{"formula": "tetragonal Ba₄PtAu", "sg": "P4/mmm, No. 123", "case": "197Au Mössbauer spectrum", "xc": "r2SCAN", "quadrupole splitting (Au) [mm/s]": 0.20, "field gradient Vzz (Au) [×10²¹ V/m²]": 1.87, "field gradient's asymmetry (Au)": 0.00}
{"formula": "cubic Cs₂PbMnCl₆", "sg": "Fm3̄m, No. 225", "xc": "r2SCAN + spin-orbit coupling", "orbital moments (spins along [1 1 −1], Mn) [μB]": 0.007, "orbital moments (spins along [1 −1 0], Mn) [μB]": 0.007}
{"formula": "orthorhombic TiSn₃O₈", "sg": "Immm, No. 71", "case": "Al on the Sn site (Al_Sn), 2b site (0, 0.5, 0.5), under growth conditions most favorable to the defect", "xc": "r2SCAN with HSE06 band edges", "formation energy with Fermi level in mid gap [eV]": 0.90}
{"formula": "orthorhombic VMoPt₄", "sg": "Pmmm, No. 47", "xc": "r2SCAN + spin-orbit coupling", "magnetic anisotropy constant [MJ/m³]": 0.11, "magnetic anisotropy energy [meV per magnetic atom]": 0.063}
{"formula": "tetragonal HfTi₂AuC", "sg": "P4/mmm, No. 123", "xc": "r2SCAN", "field gradient Vzz (Hf) [×10²¹ V/m²]": -44.6, "quadrupole coupling size (Hf) [MHz]": 3634, "highest NQR line (Hf) [MHz]": 779}
{"formula": "cubic Ba₂MgMoO₆", "sg": "Fm3̄m, No. 225", "case": "Ba-on-Mg antisite defect (Ba_Mg), at the defect's most favorable μ limit", "xc": "r2SCAN with HSE06 band edges", "formation energy with Fermi level at valence band top (charge +1) [eV]": 2.26, "formation energy with Fermi level at valence band top (charge 0) [eV]": 3.39}
{"formula": "cubic PoO₂", "sg": "Fm3̄m, No. 225", "case": "Nb on the Po site (Nb_Po), at the defect's most favorable μ limit", "xc": "r2SCAN with HSE06 band edges", "formation energy with Fermi level at valence band top (charge +1) [eV]": -1.90, "formation energy with Fermi level at valence band top (charge 0) [eV]": 0.68}
{"formula": "Re(0001)/1L-InSe", "xc": "r2SCAN+rVV10", "remark": "the sheet didn't stay whole", "change of vacuum level on adding the sheet [eV]": -0.271}
{"formula": "monoclinic HfPd₆Au₂", "sg": "C2/m, No. 12", "case": "197Au Mössbauer spectrum", "xc": "r2SCAN", "quadrupole splitting (Au) [mm/s]": -1.14, "field gradient Vzz (Au) [×10²¹ V/m²]": -10.7, "field gradient's asymmetry (Au)": 0.04}
{"formula": "monoclinic MoNiIr", "sg": "P2₁/m, No. 11", "case": "193Ir Mössbauer spectrum", "xc": "r2SCAN", "quadrupole splitting (Ir) [mm/s]": -1.27, "field gradient Vzz (Ir) [×10²¹ V/m²]": -7.68, "field gradient's asymmetry (Ir)": 0.65}
{"formula": "ZnO", "case": "As on the O site (As_O), at the defect's most favorable μ limit", "xc": "r2SCAN with HSE06 band edges", "formation energy with Fermi level at valence band top (charge +3) [eV]": -0.66, "formation energy with Fermi level at valence band top (charge +2) [eV]": 0.45}
{"formula": "orthorhombic Sr₂LaWN₄", "sg": "Pmn2₁, No. 31", "xc": "HSE06", "theoretical band gap [eV]": 0.4}